DFT results

Task: estimate the DFT-r2SCAN result for Hf2Pd9In in P4/mmm.
Answer: occupation n_5d per Hf atom 2.7, hafnium 5d band centre (filled states only, Fermi level at zero) -3.19 eV, occupation n_4d per Pd atom 9.3, palladium 4d band centre (filled states only, Fermi level at zero) -2.96 eV, occupation n_5s per In atom 1.2 and indium 5s band centre (filled states only, Fermi level at zero) -5.61 eV

Q: What does r²SCAN+rVV10 give for HfNaCsS$_{3}$ in Cmcm?
A: The calculated energy gap is 2.3 eV.

Task: estimate the DFT-r2SCAN result for Al$_{3}$Ga$_{4}$Zn$_{4}$ in P-1.
Answer: unscreened plasma energy of the conduction electrons 8.76 eV, lowest principal unscreened plasma frequency 7.59 eV, lowest bulk plasmon energy 13.96 eV, localized surface plasmon resonance quality factor −ε$_{1}$/ε$_{2}$ at 633 nm 0.99, absorptance averaged over the solar spectrum in the opaque limit 15 % and visible light transmission (VLT) through a 10 nm film 8 %

Q: What does DFT-r2SCAN give for Y4Ni3Ir in Pmm2?
A: The worst-axis resistivity scaling figure of merit ρ$_{0}$ × λ is 33.8 ×10⁻¹⁶ Ω m².